First-principles data

compound & space group & theory & result \\
\hline
CeNa2Rb2S4 & C2/m & r2SCAN+rVV10 & conduction-band effective mass along b 26 mₑ \\
In2HgSe3S & P1 & r2SCAN+rVV10 & effective mass of electrons at an angle of 20° to the crystallographic a axis 0.12 mₑ; electron effective mass at 13° from [011] 0.13 mₑ; electron effective mass at 16° from [11−1] 0.18 mₑ \\
NbNaO3 & R3c & DFT (r2SCAN) & m_n* parallel to the (001) plane 1.4 mₑ; m_e* along c 1.0 mₑ \\
TbPmCs2O4 & P2/m & DFT (r2SCAN) & effective mass of electrons at an angle of 10° to the crystallographic a axis 0.38 mₑ; conduction-band effective mass along b 0.56 mₑ; electron effective mass at 10° from the normal to the ab plane 0.77 mₑ \\
HfMnMg2O6 & R3 & r2SCAN+U & m_n* parallel to the (001) plane 2.0 mₑ; m_e* along c 1.3 mₑ \\
Fe2Si3 & Pbcn & DFT (r2SCAN) & m_e* along c 1.1 mₑ; effective mass of electrons along the crystallographic a axis 3.1 mₑ; conduction-band effective mass along b 8.9 mₑ \\
C4H6N2O3 & P212121 & r2SCAN+rVV10 & conduction-band effective mass along b 5.7 mₑ; effective mass of electrons along the crystallographic a axis 8.0 mₑ; m_e* along c 33 mₑ \\
C3H8N2O6Zn & P212121 & r2SCAN+rVV10 & effective mass of electrons along the crystallographic a axis 2.3 mₑ; conduction-band effective mass along b 19 mₑ \\
W3In2O12 & Pbcn & DFT (r2SCAN) & m_e* along c 6.8 mₑ; effective mass of electrons along the crystallographic a axis 7.1 mₑ; conduction-band effective mass along b 8.3 mₑ \\
NbS2I2 & P-1 & r2SCAN+rVV10 & electron effective mass at 4° from [110] 0.72 mₑ; electron effective mass at 3° from [1−10] 1.1 mₑ; electron effective mass at 3° from the normal to the ab plane 11 mₑ \\
C13H16S5 & P21 & r2SCAN+rVV10 & conduction-band effective mass along b 1.4 mₑ \\
åkermanite-type CoSr2Si2O7 & - & r2SCAN+U & m_n* parallel to the (001) plane 0.45 mₑ; m_e* along c 0.50 mₑ \\
Rb2As2Se3S & P1 & r2SCAN+rVV10 & effective mass of electrons at an angle of 12° to the crystallographic a axis 0.38 mₑ; electron effective mass at 14° from [01−1] 2.8 mₑ; electron effective mass m* along a direction tilted 23° from the reciprocal axis b* 4.9 mₑ \\
In2KRbCl4 & P2/m & r2SCAN+rVV10 & m_e* along c 0.46 mₑ; conduction-band effective mass along b 0.47 mₑ; electron effective mass perpendicular to the bc plane 0.64 mₑ \\
YOsH5 & Cmcm & DFT (r2SCAN) & m_e* along c 0.31 mₑ; conduction-band effective mass along b 1.3 mₑ; effective mass of electrons along the crystallographic a axis 3.4 mₑ \\
Na3Si3N5 & P-1 & DFT (r2SCAN) & conduction-band effective mass 23° off the bc-plane normal 0.38 mₑ; electron effective mass at 8° from [11−1] 0.47 mₑ; electron effective mass at 12° from [011] 0.48 mₑ \\
SrCa2SbO6 & P1 & DFT (r2SCAN) & electron effective mass at 20° from the c axis 20 mₑ \\
MnC6O2N6H8 & C2/m & r2SCAN+rVV10 & electron effective mass at 19° from the normal to the ab plane 14 mₑ; conduction-band effective mass along b 21 mₑ \\
C8H10Br2Cl4N6O2Pd & P-1 & r2SCAN+rVV10 & electron effective mass at 25° from [1−1−1] 28 mₑ; electron effective mass at 19° from [110] 45 mₑ \\
Mo4InK5O16 & C2/c & DFT (r2SCAN) & electron effective mass at 3° from the c axis 2.6 mₑ; conduction-band effective mass along b 19 mₑ; conduction-band effective mass 3° off the bc-plane normal 22 mₑ \\
GaBa2AsTe5 & Pnma & r2SCAN+rVV10 & conduction-band effective mass along b 0.27 mₑ; effective mass of electrons along the crystallographic a axis 0.36 mₑ; m_e* along c 0.69 mₑ \\
Cu3Mg3(AsO4)4 & P21/c & DFT (r2SCAN) & conduction-band effective mass along b 2.5 mₑ \\
PbLiRbCl6 & P312 & r2SCAN+rVV10 & m_n* parallel to the (001) plane 1.5 mₑ; m_e* along c 1.6 mₑ \\
Ru2Tm5O12 & C2/m & DFT (r2SCAN) & effective mass of electrons at an angle of 5° to the crystallographic a axis 3.3 mₑ; conduction-band effective mass along b 14 mₑ; electron effective mass at 5° from the normal to the ab plane 16 mₑ \\
Cd2HgMgS4 & I-42m & r2SCAN+rVV10 & m_n* parallel to the (001) plane 0.19 mₑ; m_e* along c 0.20 mₑ \\
NdTmH2Br4 & P-6m2 & r2SCAN+rVV10 & m_n* parallel to the (001) plane 2.4 mₑ; m_e* along c 3.6 mₑ \\
VTaSr2O6 & I4/m & r2SCAN+U & m_n* parallel to the (001) plane 0.49 mₑ \\
PaCaTl2Te4 & P2/m & r2SCAN+rVV10 & conduction-band effective mass along b 2.5 mₑ; electron effective mass at 11° from the c axis 9.2 mₑ; conduction-band effective mass 11° off the bc-plane normal 18 mₑ \\
PbBi6O4(PO4)4 & P-1 & DFT (r2SCAN) & electron effective mass at 15° from the normal to the ab plane 0.68 mₑ; conduction-band effective mass 26° off the bc-plane normal 1.6 mₑ; electron effective mass m_e* (10° off the b-axis) 4.7 mₑ \\
Na2LiInSb2 & Ibam & r2SCAN+rVV10 & effective mass of electrons along the crystallographic a axis 0.33 mₑ; conduction-band effective mass along b 0.39 mₑ; m_e* along c 0.53 mₑ \\
KAcS2O8 & P-1 & DFT (r2SCAN) & electron effective mass at 15° from [11−1] 0.49 mₑ; electron effective mass at 22° from [1−10] 0.52 mₑ; electron effective mass at 8° from [101] 0.57 mₑ \\
Cd3Cs2SiAs4 & C222 & r2SCAN+rVV10 & m_e* along c 0.17 mₑ; effective mass of electrons along the crystallographic a axis 0.17 mₑ; conduction-band effective mass along b 0.48 mₑ \\